formula & symmetry & method & result \\
\hline
rhombohedral Al1 La1 Pt4 Zn2 & R-3m & r²SCAN & R at λ = 450 nm 51 %; R at λ = 550 nm 64 %; R at λ = 633 nm 66 %; R at λ = 650 nm 66 % \\
triclinic Al3 B1 Ca4 Cr1 O14 Si1 & P1 & r2SCAN+U & ratio of bulk to shear moduli (K/G) 2.10; P-wave velocity V$_{P}$ 7.51 km/s; v$_{t}$ 4.06 km/s; v$_{m}$ 4.53 km/s; Debye temp. 587 K; κ$_{L}$,min 1.7 W/mK \\